First-principles data

r2SCAN + T-matrix and Boltzmann transport run on TeZn, B on the Zn site, defect charge +1, concentration 1e20 cm⁻³, carrier-phonon scattering not included (remark: this method missed its lab check on dopants that give free carriers; the defect's scattering is probably a little low) finished: mean phonon-defect scattering rate from the force-constant change alone (0.5 THz) = 0.040 ns⁻¹, mean phonon-defect scattering rate from the force-constant change alone (1 THz) = 1.5 ns⁻¹, mean phonon-defect scattering rate from the force-constant change alone (1.5 THz) = 20 ns⁻¹, mean phonon-defect scattering rate from the force-constant change alone (2 THz) = 56 ns⁻¹
HSE06 (partly with r2SCAN force constants) + T-matrix and Boltzmann transport run on zinc-blende ZnSe [F-43m], P on Zn's site, charge +1, no free-carrier scattering, 1e20 defects/cm³ (remark: the same calculation in r2SCAN missed its lab check on dopants that give free carriers; the defect's scattering is probably a little low; from a small supercell, whose images affect the defect strongly; rough, as an atom is too loosely held to be harmonic) finished: mean phonon-defect scattering rate from the force-constant change alone (0.5 THz) = 58 ns⁻¹, mean phonon-defect scattering rate from the force-constant change alone (1 THz) = 110 ns⁻¹, mean phonon-defect scattering rate from the force-constant change alone (1.5 THz) = 71 ns⁻¹, mean phonon-defect scattering rate from the force-constant change alone (2 THz) = 53 ns⁻¹, mean phonon-defect scattering rate from the force-constant change alone (3 THz) = 48 ns⁻¹
HSE06 (partly with r2SCAN force constants) + T-matrix and Boltzmann transport run on GaInO4Zn [#160], Hf on the Zn site, ordered approximant, net defect charge +2 e, 1×10²⁶ defects/m³, e-ph scattering omitted (remark: the same calculation in r2SCAN missed its lab check on dopants that give free carriers; the defect's scattering is probably a little low; the real, disordered material conducts heat much less well) finished: mean phonon-defect scattering rate from the force-constant change alone (0.5 THz) = 0.0074 ns⁻¹, mean phonon-defect scattering rate from the force-constant change alone (2 THz) = 6.5 ns⁻¹
HSE06 (partly with r2SCAN force constants) + T-matrix and Boltzmann transport run on zinc-blende GeSi [#216], Pt in an interstitial position, ordered approximant, 1×10²⁶ neutral defects/m³ (remark: the same calculation in r2SCAN missed its lab check; from a small supercell, whose images affect the defect strongly; the real, disordered material conducts heat much less well; rough, as an atom is too loosely held to be harmonic) finished: mean phonon-defect scattering rate from the force-constant change alone (0.5 THz) = 0.0061 ns⁻¹, mean phonon-defect scattering rate from the force-constant change alone (1 THz) = 0.11 ns⁻¹, mean phonon-defect scattering rate from the force-constant change alone (1.5 THz) = 0.76 ns⁻¹, mean phonon-defect scattering rate from the force-constant change alone (2 THz) = 8.6 ns⁻¹, mean phonon-defect scattering rate from the force-constant change alone (3 THz) = 85 ns⁻¹, mean phonon-defect scattering rate from the force-constant change alone (4 THz) = 100 ns⁻¹
r2SCAN + T-matrix and Boltzmann transport run on 4H-CSi [#186], Pd on the Si site, polytype 4H, site Si_h, q = +2, N_def = 1E20 cm^-3, carrier scattering excluded (remark: this method missed its lab check on dopants that give free carriers; the defect's scattering is probably a little low) finished: mean phonon-defect scattering rate from the force-constant change alone (2 THz) = 0.17 ns⁻¹, mean phonon-defect scattering rate from the force-constant change alone (3 THz) = 0.91 ns⁻¹, mean phonon-defect scattering rate from the force-constant change alone (4 THz) = 3.2 ns⁻¹, mean phonon-defect scattering rate from the force-constant change alone (6 THz) = 31 ns⁻¹, mean phonon-defect scattering rate from the force-constant change alone (8 THz) = 140 ns⁻¹, mean phonon-defect scattering rate from the force-constant change alone (12 THz) = 78 ns⁻¹